Compound & Space group & Case & Functional & Result \\
\hline
SeS & No. 19 & Sb(S) (site 2 of 2), site fraction 1/16 & r2SCAN+D3(BJ) & energy of substitution 0.44 eV \\
Au5AgGa & No. 123 & Li(Ga), site fraction 1/4 & HSE12 & DOS within ~0.4 eV of E_F 0.238 states/eV per atom \\